crystal; space group; system; method; remark; result
monoclinic TiFeTe4; #10; -; BLYP; "not the ground state; doubtful: it includes the strain energy of another functional's geometry"; formation energy from the elements -0.19 eV atom⁻¹
rhombohedral ordered Ge0.125Si0.875; #160; (0001) plane strained biaxially by -4.5%; GGA-PBEsol; -; theoretical electronic band gap 0.00 eV